Compound; Method; Remark; Result
amorphous Si68P20K12 oxide; r2SCAN+rVV10; a learned potential made the glass; "harmonic lattice specific heat CV at 100 K 0.293 kJ/(kg K); harmonic lattice specific heat CV at 150 K 0.433 kJ/(kg K); harmonic lattice specific heat CV at 200 K 0.550 kJ/(kg K); harmonic lattice specific heat CV at 250 K 0.648 kJ/(kg K); harmonic lattice specific heat CV at 300 K 0.730 kJ/(kg K); harmonic lattice specific heat CV at 400 K 0.857 kJ/(kg K)"
a-Si0.759N0.241:H (21 at.% H, 2.312 g/cc); r2SCAN+rVV10; a learned potential made the glass; "harmonic lattice specific heat CV at 500 K 0.994 kJ/(kg K); harmonic lattice specific heat CV at 600 K 1.05 kJ/(kg K)"
amorphous Al29Ta27Hf25Si19 oxide; r2SCAN+rVV10; a learned potential made the glass; "harmonic lattice specific heat CV at 500 K 0.458 kJ/(kg K); harmonic lattice specific heat CV at 600 K 0.479 kJ/(kg K)"
a-AlSiON (19.2 at.% Al, 19.2 at.% Si, 49.8 at.% O and 11.7 at.% N); r2SCAN+rVV10; a learned potential made the glass; "harmonic lattice specific heat CV at 100 K 0.225 kJ/(kg K); harmonic lattice specific heat CV at 150 K 0.388 kJ/(kg K); harmonic lattice specific heat CV at 200 K 0.531 kJ/(kg K); harmonic lattice specific heat CV at 250 K 0.652 kJ/(kg K); harmonic lattice specific heat CV at 300 K 0.751 kJ/(kg K); harmonic lattice specific heat CV at 400 K 0.895 kJ/(kg K)"
amorphous Sn52In38Zn10 oxide; r2SCAN+rVV10; a learned potential made the glass; "harmonic lattice specific heat CV at 500 K 0.437 kJ/(kg K); harmonic lattice specific heat CV at 600 K 0.451 kJ/(kg K)"
amorphous silicon boron aluminum oxide (Si0.6B0.26Al0.14O1.8); r2SCAN+rVV10; a learned potential made the glass; "harmonic lattice specific heat CV at 100 K 0.281 kJ/(kg K); harmonic lattice specific heat CV at 150 K 0.434 kJ/(kg K); harmonic lattice specific heat CV at 200 K 0.565 kJ/(kg K); harmonic lattice specific heat CV at 250 K 0.676 kJ/(kg K); harmonic lattice specific heat CV at 300 K 0.771 kJ/(kg K); harmonic lattice specific heat CV at 400 K 0.920 kJ/(kg K)"
amorphous Si53Ba31B16 oxynitride with 38% N; r2SCAN+rVV10; a learned potential made the glass; "harmonic lattice specific heat CV at 500 K 0.592 kJ/(kg K); harmonic lattice specific heat CV at 600 K 0.626 kJ/(kg K)"
a-SiZrON (27.8 at.% Si, 7.8 at.% Zr, 50.9 at.% O and 13.5 at.% N); r2SCAN+rVV10; a learned potential made the glass; "harmonic lattice specific heat CV at 500 K 0.802 kJ/(kg K); harmonic lattice specific heat CV at 600 K 0.851 kJ/(kg K)"